V2Nb3Ta2C7 [R3m], Ge substituting for C (site 6 of 7), 4.76% Ge; BEEF-vdW; density of states within about 0.4 eV of the Fermi level 0.453 states/eV per atom
FeCoAs [P-62m]; AM05; density of states within about 0.4 eV of the Fermi level 0.862 states/eV per atom; spin polarisation near the Fermi level -61.50 %; largest spin moment on one atom 1.968 μB
Zr2Ni2Au [P4/mbm], W substituting for Zr, 1 in 12; WC; density of states within about 0.4 eV of the Fermi level 0.733 states/eV per atom
HfTaSeTe₃ [#6]; BEEF-vdW; density of states within about 0.4 eV of the Fermi level 0.472 states/eV per atom
C15 TiCo₂ [#227], point defect Sc_Co, substituted fraction x = 1/16; TASK; density of states within about 0.4 eV of the Fermi level 1.283 states/eV per atom
NbSnPtS₆ [#156], neutral point defect Snᵢ, 36-atom supercell; TASK; density of states within about 0.4 eV of the Fermi level 0.207 states/eV per atom
A15 V3Ir [Pm-3n], Au substituting for Ir, 1 in 8; r2SCAN+rVV10; density of states within about 0.4 eV of the Fermi level 0.805 states/eV per atom
Pt₂NiZn [#123], point defect Cu_Ni, substituted fraction x = 1/8; r²SCAN; density of states within about 0.4 eV of the Fermi level 0.624 states/eV per atom; spin polarisation near the Fermi level -39.87 %; net spin moment of the cell 8.75 μB; largest spin moment on one atom 0.952 μB